Q: What does transition-state theory on RPBE//r²SCAN+rVV10 give for the etch step (*N)Si(OH)3 + H2O(g) + H2O(g) → *NH + H2O(g) + Si(OH)4(g) (H2O breaking the last Si-N back bond, with a second H2O as the proton's relay; once the site has reacted with 2 H2O) on (0001) face of beta-Si3N4 carrying 6.0 OH and 6.0 NH groups per square nanometer (1.50 nm² cell) (remark: r2SCAN+rVV10 missed its lab check on barriers; a higher saddle may lie on the way; the reference surface relaxed to a lower form; the surface is metastable, as it has a lower form)?
A: The log10 of the rate constant in s⁻¹ for reaction from the adsorbed state at 25 °C is -26.3, the log10 of the rate constant in s⁻¹ for reaction from the adsorbed state at 250 °C is -10.6 and the log10 of the rate constant in s⁻¹ for reaction from the adsorbed state at 600 °C is -2.3.

Q: What does r²SCAN-D4/SMD//B3LYP-D4 give for the aqueous cleavage of the Si-N bond of Si(OSi(OH)3)(OH)2-NHSiH3 (a cluster model of nitride with silica on it) by H2F3⁻ (3 further explicit waters, etchant at 1 mol/L, associative path) (remark: this method missed its lab check)?
A: The Gibbs free energy of the reactant complex relative to the separated reactants at 25 °C is -3.2 kJ/mol, the Gibbs energy of activation Δ‡G for TS1 measured from the isolated reactants (formation of the Si-F bond, 25 °C) is 21.6 kJ/mol, the Gibbs free energy of the intermediate (adduct) relative to the separated reactants at 25 °C is -34.7 kJ/mol, the ΔG(isolated reactants → transition state 2) for cleavage of the Si–N bond at 25 °C is -22.4 kJ/mol and the ΔG of the product complex vs. separated reactants (25 °C) is -74.4 kJ/mol.

Task: estimate the DFT (r2SCAN) result for substitutional Ga on the Si site at a perfect screw dislocation in cubic SiC (F-43m) (Burgers vector 1/2⟨110⟩, line along ⟨110⟩, core structure: glide set, reconstructed with a double period, one defect per 12.3 Å of line).
Answer: dNN(Ga), bulk, q = -1 2.00 angstrom and Löwdin atomic charge on Ga in the bulk (q = -1) 0.53 e

Task: estimate the PBEsol on HSE06 geometries result for a Ge-on-Al substitution complexed with a S-on-N substitution in AlN (charge -1, spin 1/2, about Cs symmetry, nucleus: N with 4 Al at 1.81 to 2.03 Å, 2.57 Å from the atom with the most spin).
Answer: ¹⁴N Fermi contact hyperfine constant 5.97 MHz, dipolar hyperfine coupling T of ¹⁴N (A∥ = A_iso + 2T) 1.32 MHz, e²Qq/h (¹⁴N) -0.83 MHz and integrated spin magnetization in the atom's Voronoi volume 0.027 electrons